Computed values

[r2SCAN+D3(BJ)] monoclinic BiSbS3 in No. 12, 2D sheet, 1 layer thick: conduction band minimum below the vacuum level = 5.11 eV
[LDA] trigonal Te in P3121, (0001) surface, 6.0 Å film: conduction band minimum below the vacuum level = 5.07 eV [experimental value: Te (hexagonal, P3121): electron affinity 4.44 eV]